PBEsol gives Cl diffusion along the Σ11 (113)[1-10] symmetric tilt grain boundary in fcc Ir (remark: the same calculation in r2SCAN missed its lab check) an E_seg relative to the most stable bulk Ir site (negative = bound) of -1.13 eV.